HSE06 ΔSCF on r²SCAN geometries gives a Ga atom (with a share of the trapped electrons; neighbours O at 1.94, 1.96 and 1.98 Å; nearest metal Ga at 2.87 Å; 1.65 Å from the defect) at an O vacancy (charge 0; the missing O was bonded to 3 Ga; nearest metals Ga at 1.6 Å, Ga at 1.7 Å, Ga at 2.1 Å, Zn at 2.8 Å and Ga at 3.0 Å) in amorphous gallium-zinc oxide (5:1 Ga:Zn) (remark: not checked against measurements; a learned potential made the glass) a core-level Ga 2p binding-energy shift (relative to its element's mean in the defect-free film) of -0.82 eV.
r²SCAN ΔSCF predicts that a Ga atom (neighbours O at 1.84, 1.85 and 1.89 Å; H at 1.57 Å; nearest metal Ga at 2.95 Å; 1.57 Å from the defect) at an O vacancy holding one H (charge -1; as H on metal; the missing O was bonded to 3 Ga; nearest metals Ga at 1.4 Å, Ga at 1.9 Å, Ga at 2.0 Å, Ga at 3.2 Å and Ga at 3.5 Å) in amorphous indium-gallium oxide (1:5 In:Ga) (remark: not checked against measurements; a learned potential made the glass; metals trap two of the electrons, and in HSE06 such forms are almost never as stable as charge +1; without the cell's charged background, about 0.2 eV higher per unit of positive charge) has a core-level Ga 2p binding-energy shift (relative to its element's mean in the defect-free film) of -0.45 eV.